r²SCAN+U gives MnRh2O6 [P42/mnm] a zz component of the Mn electric-field-gradient tensor in its principal axis system of -3.63 ×10²¹ V/m², an EFG asymmetry parameter η at the Mn site of 0.79, an absolute value of eQV_zz/h at the manganese nucleus of 29.0 MHz, a frequency of the uppermost Mn NQR line of 7.94 MHz, a zz component of the Rh electric-field-gradient tensor in its principal axis system of -7.78 ×10²¹ V/m² and an EFG asymmetry parameter η at the Rh site of 0.04.